* H-covered Si(001)-2×1, band of the Ge-B stretch of BH2 bonded to two Ge (mixed with the skeletal bend at Ge bonded to B, Ge and two Si; the lower in wavenumber of 2 such; one mode per cell) at the reacting site after the step BH3(g) + H* → BH2* + H2(g) (at a surface Ge atom next to Ge), 2.4 nm² cell: DFT-PBEsol (remark: the product may have lower forms) average bond length for the stretching mode 2.163 angstrom
* a-SiO$_{2}$ with 4.1 surface OH sites per nm², band of the Si-O stretch of O bonded to Hf and Si (mixed with the antisymmetric Hf-O stretch of O bonded to Hf and Si; the 2nd highest in wavenumber of 3 such; one mode per cell) at the reacting site after the step O-H* + (O)2HfCl2* → (O)3HfCl* + HCl (earlier: HfCl4 binds at O-H and loses Cl as HCl, then the grafted group loses Cl as HCl to another O-H), cell area 1.5 nm²: r²SCAN+rVV10 (remark: one small patch, and a learned potential made the glass; the product may have lower forms) average bond length for the stretching mode 1.611 angstrom, longitudinal Cartesian force constant between the bonded atoms 25.9 eV/Å², contribution of the assigned motion to the band 65 %